{"formula": "TaLaBa2O6", "sg": "R-3", "xc": "MN12-SX", "computed widest gap near the Fermi level [eV]": 5.297, "computed gap between filled and empty levels [eV]": 5.297}
{"formula": "zinc-blende ZnSe", "case": "boron-on-zinc substitution, substituted fraction x = 1/16", "xc": "r2SCAN", "lattice constant a [Å]": 5.643, "mean distance from the doped site to its 4 nearest neighbours [Å]": 2.151, "change in volume per atom [%]": -1.197}
{"formula": "Ag2CuInSe4", "sg": "I-42m", "xc": "PBEsol", "volume [Å³ per atom]": 22.0}
{"formula": "Bi2STeCl2", "sg": "P3m1", "case": "oxygen-on-chlorine substitution (site 1 of 2), substituted fraction x = 1/8", "xc": "r2SCAN+D3(BJ)", "lattice constant a [Å]": 4.081, "lattice constant c [Å]": 12.46, "mean distance from the doped site to its 3 nearest neighbours [Å]": 2.266, "change in volume per atom [%]": -1.957}